First-principles data

compound & case & functional & remark & log10 of the zero-point-corrected reverse rate per second (at 125 °C) & log10 of the zero-point-corrected reverse rate per second (at 400 °C) \\
\hline
near-interface Si dangling bond with three Si back-bonds at SiO₂/Si(001) & 0.7 Å into the Si from interface 2, total charge 0, reaction: Si-H → bare Si + H in a nearby bond & HISS + transition-state theory with a kT/h prefactor & one path at one site in one model; the products have a lower arrangement; the same calculation in HSE06 missed its lab check & 9.1 & 10.9 \\